When intermetallic Ca2AgIn8 in P4/mmm, #123 is calculated with r²SCAN, the states at the Fermi level is 0.47 per eV per atom.

When intermetallic SrRhPtGa2 in P4/nmm, #129 is calculated with r²SCAN, the states at the Fermi level is 0.39 per eV per atom.

When polonium in Pm-3m, #221 is calculated with r2SCAN+rVV10, the states at the Fermi level is 0.56 per eV per atom.

We ran r²SCAN on intermetallic Ti5Rh2In4 in Pbam, #55 and found that its states at the Fermi level is 0.48 per eV per atom.